Simulation summary

We ran DFT-r2SCAN on Y2Bi12PtRuO24 (P1) and found that its ΔEf is -1.47 eV/atom.
When the neutral point defect V_{O} in spinel sodium molybdate is calculated with DFT-r2SCAN, the total magnetic moment change ΔM upon vacancy formation is 0.00 μ_B.
We ran DFT-r2SCAN on the (10-11) Ca2CuSi3 surface (P6/mmm) and found that its surface energy γ is 1.23 J m⁻².
We ran r2SCAN+rVV10 on the (1 0 6) Li3In2AlTe6 surface (I-42d) and found that its surface energy γ is 0.47 J m⁻².
When the (-2 1 2) Cs6Pb5GaBr18 surface (P-1) is calculated with r2SCAN+rVV10, the surface energy γ is 0.22 J m⁻².
We ran DFT-r2SCAN on the (0 0 1) Lu3Mg2GaGe2O12 surface (P1) and found that its surface energy γ is 1.62 J m⁻².
When a neutral Pt vacancy in CaPt8 (I4/mmm) (Pt-rich) is calculated with DFT-r2SCAN, the formation energy E_f is 0.44 eV.
We ran PET-MAD, on structures that it relaxed and DFT didn't on the (10-10) Hf3Ti5V surface (P-62m) (remark: on (10−10), next to Hf and Ti) and found that its machine-learned force field (MLFF) energy of side-by-side CH4 dissociation products at MLFF-optimized geometries is -1.85 eV.